cubic CrMn4Ti3 in Im-3m was studied in MACE-MPA-0 (machine-learned potential), where its Ti3Cr5–Ti3Mn5 mixing energy (Im-3m endmembers as reference) equals -82.53 meV atom⁻¹, its Poisson's ratio from the Hill-averaged bulk and shear moduli equals 0.331, its vL (polycrystal) equals 6.511 km s⁻¹, its transverse sound velocity vt of the polycrystalline aggregate equals 3.271 km s⁻¹ and its Debye temperature from elastic wave velocities equals 466.9 K.